Calculated properties

elpasolite cesium silver bismuth bromide, -1.6% biaxial strain in the (001) plane | DFT (PBEsol) | E_strained − E_unstrained 3.202 meV/atom | average in-plane stress (tensile positive) -0.941 GPa
monoclinic AlGa₃O₆ (aluminum gallium oxide) (Cm), +2% uniaxial strain along [001], other dimensions held | GFN1-xTB (tight binding) | E_strained − E_unstrained 3.054 meV/atom | uniaxial stress σ (positive in tension) 4.354 GPa